Task: estimate the r2SCAN0 result for rhombohedral ordered InAs₀.₈Sb₀.₂ (space group R3m, no. 160).
Answer: calculated minimum direct band gap 0.686 eV

Q: What does HSE06 give for Pb4SSe2Te (space group R3m) (at 6 GPa)?
A: The calculated minimum direct band gap is 0.532 eV.

Q: What does vdW-DF3-opt2 give for monoclinic Cs₄H₄TeS₃ (space group Cm, no. 8)?
A: The calculated minimum direct band gap is 1.396 eV.

Q: What does PBEsol+D3(BJ) give for KPN2 (space group Fd-3m) (on the lattice of RbPN2)?
A: The calculated minimum direct band gap is 2.338 eV.

Task: estimate the DD-r2SCANH result for orthorhombic MgCd₅Te₆ (space group C222, no. 21).
Answer: calculated minimum direct band gap 2.174 eV

Task: estimate the DD-PBE0 result for KN3 (space group R-3m).
Answer: calculated minimum direct band gap 8.055 eV

Q: What does AM05 give for Cs3SeO4H (space group P-43m)?
A: The calculated minimum direct band gap is 2.237 eV.

Q: What does r2SCAN0 give for cubic zinc hexafluorostannate (space group Fm3̄m, no. 225)?
A: The calculated minimum direct band gap is 7.346 eV.